Computed values

Q: What does r2SCAN meta-GGA give for FeCo3AlSi [P3m1]?
A: The density is 7.22 g cm⁻³, the energy relative to competing phases is 11 meV per atom, the cohesive energy Ec is 4.97 eV atom⁻¹ and the DOS(EF) is 0.20 per eV per atom.

Task: estimate the r2SCAN meta-GGA result for MgTiO3 [No. 167].
Answer: theoretical smallest valence-to-conduction band separation at the same k-point 2.83 eV
When MgTiO3 (geikielite, R-3) is measured, the band gap is 3.7 eV.

Q: What does perturbation theory (r2SCAN) give for BiRh3S6 [No. 163] (temperature: 900, bands: hse06, carriers: holes, doping: 19)?
A: The ε∞ used in AMSET is 16.8.

Q: What does r2SCAN meta-GGA give for NiSc6N4 [No. 139]?
A: The volume is 13 Å^3/atom.